According to r2SCAN with the RPA's correction, v_Pd⁰ in hexagonal Pd5Ca [P6/mmm] has an energy of a vacancy of Pd with the RPA's correction of 1.22 eV.
According to r2SCAN with the RPA's correction, a neutral Pd vacancy in TiPd2 [I4/mmm] has an energy of a vacancy of Pd with the RPA's correction of 1.94 eV.
At the r2SCAN with the RPA's correction level, v_Pd⁰ in tetragonal Pd2Ta [I4/mmm] shows an energy of a vacancy of Pd with the RPA's correction of 2.67 eV.